Compound & Space group & Case & experiment & Functional & Remark & Result \\
\hline
AuGaS$_{2}$ & #156 & - & - & DFT (LDA) & - & density of states within about 0.2 eV of the Fermi level 0.153 states/eV per atom; mean Fermi velocity 2.481 10⁵ m/s \\
triiron aluminide (Fe$_{3}$Al) & #225 & - & saturation moment per atom = 1.3 μB & RPBE & - & net magnetic moment 1.57 μB/atom \\
Sr$_{2}$TiMnO$_{6}$ & #123 & ε_[100] = +1%, uniaxial & - & DFT-PBEsol & not the ground state; doubtful & density of states within about 0.2 eV of the Fermi level 0.105 states/eV per atom; spin polarisation near the Fermi level 67.84 % \\
Zn$_{3}$S$_{2}$Se & #156 & - & - & GW (G₀W₀@LDA) & - & calculated band gap 2.35 eV \\
MgCdZn$_{2}$S$_{4}$ & #156 & - & - & MACE-MPA-0 (machine-learned potential) & - & shear modulus (Hill average) 20.69 GPa; Young's modulus (Hill average) 55.54 GPa; elastic constant C11 89.70 GPa; elastic constant C12 46.37 GPa; elastic constant C13 38.29 GPa; elastic constant C33 103.1 GPa \\
NiCu$_{4}$ & #166 & - & - & EAM (force field) & without LO-TO splitting & highest zone-center phonon frequency 280 cm-1 \\
Cd$_{2}$PI & #160 & - & - & PET-OMat-S (machine-learned potential) & - & volume 33.9 Å³/atom \\
ordered InP$_{0.375}$As$_{0.625}$ & #6 & +1% (001) biaxial strain & - & GFN1-xTB (tight binding) & - & volume 27.7 Å³/atom \\
V$_{6}$Zn$_{2}$CSe & #123 & - & - & MACE-MPA-0 (machine-learned potential) & - & formation energy 0.26 eV/atom \\
In2AlP2Sb & I-4m2 & +1.5% biaxial strain in the (001) plane & - & DFT (LDA) & without LO-TO splitting & highest zone-center phonon frequency 380 cm-1 \\
Nb$_{2}$Se$_{5}$ & #55 & - & - & DFT-PBEsol & - & calculated band gap 0.16 eV \\
ordered In$_{0.625}$Ga$_{0.375}$Te & #5 & - & - & DFT-PBEsol & - & formation energy -0.22 eV/atom \\
MgCd$_{2}$O$_{3}$ & #156 & - & - & RPBE & - & mean electron effective mass 0.13 m_e \\
MnPTe$_{3}$ & - & isolated sheet, in-plane strain: -1.5%, biaxial & - & DFT-PBEsol & - & net magnetic moment 0.32 μB/atom \\
ScGaO3 & R32 & - & - & r2SCAN+rVV10 & doubtful & hole mass (harmonic mean over directions) 1.413 m_e \\
L12 Fe$_{3}$Ga & - & - & - & DFT-PBE & - & net magnetic moment 1.74 μB/atom \\